DFT results

GGA-PBEsol run on TaNbC₂ (space group P6̄m2, hexagonal), (112̄0) slab, d_slab = 5.6 Å finished: density of states within about 0.2 eV of the Fermi level = 0.267 states/eV per atom
DFT-LDA run on ThPb (space group R3̄m, rhombohedral), (112̄0) slab, d_slab = 8.7 Å finished: density of states within about 0.2 eV of the Fermi level = 0.844 states/eV per atom
DFT-LDA run on zirconium diboride (ZrB₂), (11-20) film, thickness t ≈ 9 Å finished: density of states within about 0.2 eV of the Fermi level = 0.448 states/eV per atom
GGA-PBE run on hexagonal close-packed rhenium, (112̄0) slab, d_slab = 5.5 Å finished: density of states within about 0.2 eV of the Fermi level = 0.983 states/eV per atom